Computed values

Q: What does rev-vdW-DF2//r2SCAN+rVV10 give for the reaction MoCl4* → MoCl3* + Cl* (further dissociation; following MoCl5 → MoCl4* + Cl*; the grafted Mo is bonded to one Ru of the surface) on Ru(0001) clean surface (surface supercell of 1.01 nm²) (remark: not checked against measurements; other bonds change too)?
A: The ΔE_rxn is -0.55 eV.